DFT results

1. rock-salt TiC (Fm-3m): r²SCAN+SOC DOS within ~0.4 eV of EF 0.139 states/eV per atom
2. monoclinic Nb2V2W3 (Cm): r2SCAN meta-GGA DOS within ~0.4 eV of EF 0.874 states/eV per atom
3. monoclinic Y3Ru3Zn8 (C2/m), Mn_{Ru} (8-fold site), 1 of 6 replaced: r2SCAN meta-GGA DOS within ~0.4 eV of EF 0.574 states/eV per atom, spin polarisation of the electronic states near the Fermi level 1.25 %, total spin magnetic moment of the cell 1.921 μB, largest atomic spin magnetic moment 3.510 μB
4. hexagonal Hf5CuSb3 (P6_3/mcm): MS-B86bl DOS within ~0.4 eV of EF 0.546 states/eV per atom
5. monoclinic La6GeSe5 (C2/m): HISS DOS within ~0.4 eV of EF 0.386 states/eV per atom
6. tetragonal HfNbMn2 (P4/mmm), W_{Nb}, 1 of 8 replaced: DFT-LDA DOS within ~0.4 eV of EF 0.843 states/eV per atom, total spin magnetic moment of the cell 0.050 μB, largest atomic spin magnetic moment 0.005 μB
7. tetragonal Ag12InSn3 (P4/mmm), V_{Sn}^{0} (site 1 of 2), 32-atom simulation cell: TM (remark: doubtful) DOS within ~0.4 eV of EF 0.332 states/eV per atom
8. tetragonal Ca2NiAgC (P4/mmm), Li_{Ni}, 12.5% Li substitution: r2SCAN meta-GGA DOS within ~0.4 eV of EF 0.350 states/eV per atom
9. hexagonal Mg15Si (P-6m2), V_{Mg}^{0} (site 5 of 5), 48-atom simulation cell: OFR2 DOS within ~0.4 eV of EF 0.398 states/eV per atom
10. MnAl12 (Im-3), Pd substituting for Al, 1 in 24: r2SCAN meta-GGA DOS within ~0.4 eV of EF 0.358 states/eV per atom
11. LaNiO3 (R-3c): SOGGA DOS within ~0.4 eV of EF 0.372 states/eV per atom, spin polarisation of the electronic states near the Fermi level -24.33 %, largest atomic spin magnetic moment 0.472 μB
12. tetragonal La2FeIr3P4 (P-4m2), Mn_{Fe}, 1 of 4 replaced: HISS DOS within ~0.4 eV of EF 0.287 states/eV per atom, spin polarisation of the electronic states near the Fermi level 4.21 %, total spin magnetic moment of the cell 13.5 μB, largest atomic spin magnetic moment 4.331 μB
13. LaPd4Se2 (P42/mnm), Te substituting for Se, 1 in 8: TM DOS within ~0.4 eV of EF 0.489 states/eV per atom
14. TiV2SnO (Cmcm): DFT (PBEsol) DOS within ~0.4 eV of EF 0.747 states/eV per atom
15. tetragonal Zr4RhGa (I422), O_{i}^{0}, 24-atom simulation cell: TM DOS within ~0.4 eV of EF 1.040 states/eV per atom
16. Ca2TaIr4Si3 (P-4m2): vdW-DF-cx DOS within ~0.4 eV of EF 0.515 states/eV per atom
17. tetragonal Sc3ZnAl2 (P4/mmm), Li_{Zn}, 1 of 4 replaced: r²SCAN+D3(BJ)-ATM+SOC DOS within ~0.4 eV of EF 0.537 states/eV per atom
18. TaWS2Te2 (P-6m2): rev-vdW-DF2 (remark: doubtful: a reported test of magnetic order or of stability may not show what is said of it) DOS within ~0.4 eV of EF 0.646 states/eV per atom
19. Pu4SeS3 (Pm-3m), neutral Pu vacancy (next to 6 S), 32-atom cell: DFT (PBEsol) DOS within ~0.4 eV of EF 2.739 states/eV per atom, spin polarisation of the electronic states near the Fermi level 89.94 %, total spin magnetic moment of the cell 83.02 μB, largest atomic spin magnetic moment 4.860 μB
20. NbIr (P4/mmm), Al substituting for Nb, 12.5% Al: HSE06 hybrid DFT DOS within ~0.4 eV of EF 0.375 states/eV per atom
21. Th3P4-type Pa3As4, V_{As}^{0}, 28-atom simulation cell: r²SCAN+SOC DOS within ~0.4 eV of EF 1.973 states/eV per atom
22. Ba2Pt6GaGe (R-3m), K substituting for Ba, 1 in 6: r²SCAN+SOC DOS within ~0.4 eV of EF 0.354 states/eV per atom
23. NbS (P-3m1), Zr substituting for Nb, 1 in 18: r2SCAN meta-GGA DOS within ~0.4 eV of EF 0.594 states/eV per atom
24. trigonal MgCu8In3 (P3m1), V_{Cu}^{0} (site 1 of 4), 36-atom simulation cell: r²SCAN+SOC DOS within ~0.4 eV of EF 0.279 states/eV per atom